| Crystal | Space group | Theory | Calculated energy gap [eV] |
|---|---|---|---|
| O<sub>6</sub>PdPtSn | R3, no. 146 | DFT-HSE06 | 2.97 |
| CeCoC2 | Amm2 | DFT-r2SCAN | 0.00 |